Computed values

Q: What does DFT-LDA give for the tetragonal Rb2NiCl5(1 0 0) surface (I4mm) (film 10.5 angstroms in thickness)?
A: The ionization potential (IP) is 6.30 eV.